Computed values

| formula | space group | system | functional | remark | m$_{e}$* [m₀] |
|---|---|---|---|---|---|
| ScGeTaO$_{6}$ | P4$_{2}$nm, no. 102 | - | r²SCAN+D3(BJ) | - | 1.11 |
| Zn2In2O5 | R3m | - | r2SCAN | - | 0.19 |
| Ba2SrCl6 | Immm | - | PBEsol | doubtful | 0.90 |
| Y2Ag2ZrTiS8 | C2/m | - | PBEsol | doubtful: the gap is so narrow that the bands may be inverted | 0.32 |
| Sr$_{2}$Ba$_{2}$S$_{3}$O | I4/mmm, no. 139 | - | LDA (VWN) | - | 0.44 |
| Al$_{2}$Ga$_{3}$NP$_{4}$ | Cm, no. 8 | - | r²SCAN+D3(BJ) | - | 0.19 |
| SnGe$_{4}$Si | Cm, no. 8 | - | r2SCAN | doubtful | 0.13 |
| ReSeTe | P-1 | sheet, 1 layer | r²SCAN+D3(BJ) | doubtful | 2.38 |
| TlNO$_{2}$ | P3$_{1}$21, no. 152 | - | LDA | - | 1.01 |
| ordered Rb$_{0.5}$K$_{0.5}$SbS$_{2}$ | C2, no. 5 | - | AM05 | - | 0.59 |
| Zn$_{6}$Hg$_{4}$Cd$_{2}$Te$_{3}$Se$_{9}$ | Fmm2, no. 42 | - | r2SCAN | - | 0.06 |
| Ir2Sb2SeS | P21 | - | revTPSS | doubtful | 0.94 |
| intermetallic HfCrFeAl | F$\bar{4}$3m, no. 216 | - | mBEEF | doubtful | 1.60 |
| ordered Sn$_{0.25}$Si$_{0.75}$O$_{2}$ | P$\bar{4}$m2, no. 115 | - | MVS | - | 0.78 |
| ordered Mg$_{0.25}$Cd$_{0.75}$S$_{0.25}$Te$_{0.75}$ | P3m1, no. 156 | - | r²SCAN+D4+SOC | - | 0.13 |
| bismuth telluride (BiTe$_{2}$) | C2/m, no. 12 | sheet, N = 2 layers | r²SCAN+D3(BJ) | - | 0.40 |
| tetragonal BiOCl | - | sheet, N = 2 layers | r²SCAN+D3(BJ) | - | 0.29 |
| K2SnBr4 | C2/m | - | r2SCAN | - | 0.64 |
| Cs$_{2}$SeO$_{3}$ | P$\bar{3}$m1, no. 164 | - | HSE06 | doubtful | 1.33 |
| Li$_{2}$TeI$_{6}$ | R$\bar{3}$, no. 148 | sheet, layer number N = 1 | HSE12s | doubtful | 0.67 |
| strontium calcium bismuth sulfide (Sr$_{2}$Ca$_{2}$Bi$_{2}$S) | I4/mmm, no. 139 | - | BEEF-vdW | doubtful | 0.09 |
| BaCdOS | P63mc | - | r2SCAN | - | 0.27 |
| m-GaTe | - | - | LDA | - | 0.15 |
| lead zirconium tin oxide (Pb$_{2}$ZrSnO$_{6}$) | R3, no. 146 | - | r2SCAN | - | 0.37 |
| TiCsTeSe | Cc, no. 9 | - | SCAN+rVV10 | doubtful | 1.76 |
| ordered Mg$_{0.25}$Hg$_{0.75}$S$_{0.25}$Te$_{0.75}$ | Amm2, no. 38 | - | TASK | - | 0.05 |
| cadmium bromide (CdBr$_{2}$) | P6$_{3}$mc, no. 186 | - | HSE06+D3 | - | 0.29 |
| sodium aluminum iodide (NaAlI$_{4}$) | I$\bar{4}$, no. 82 | - | r²SCAN+rVV10 | - | 0.45 |
| Bi$_{3}$AsSe$_{3}$O$_{4}$ | Amm2, no. 38 | - | PBEsol+D3(BJ) | doubtful | 0.37 |
| ordered Mg$_{0.4}$Cd$_{0.2}$Zn$_{0.4}$Se | I$\bar{4}$m2, no. 119 | - | PBEsol | - | 0.12 |
| K2TiBrCl5 | I4mm, #107 | - | PBEsol | doubtful | 2.03 |
| Na2ScSbSe2S2 | P2/m | - | SG4 | - | 0.68 |